DFT results

a slab model of the orthorhombic Pbcn Hf0.5Zr0.5O2 (101) surface (free-standing, 8 cation layers) (indices based on a 4.9 × 5.7 × 5.2 Å unit cell, layered Hf/Zr ordering, 2 adsorbed H2O per face, 41 Å² surface cell) was studied in r²SCAN+rVV10 (remark: not checked against measurements; it may have no barrier to the lower form; only metastable), where its energy above the monoclinic bulk (space group P21/c), with H2O referenced to the free molecule at 0 K equals 254.3 meV per cation and its ΔE above the lowest-energy configuration found for the same film equals 11 meV per cation.
Within r²SCAN on r²SCAN+rVV10 geometries, an antipolar o-HfO2 (011) film (Pbca, freestanding, 8 cation layers thick) (Miller indices referred to a 10.0 × 5.2 × 5.0 Å cell, 6 H2O adsorbed per 72 Å² surface cell on each side) (remark: not checked against measurements) is found to have an energy above the monoclinic bulk (space group P21/c), with H2O referenced to the free molecule at 0 K of -2.2 meV per cation and an E_rel of the parent crystal (reference: bulk monoclinic P21/c) of 44.1 meV per cation.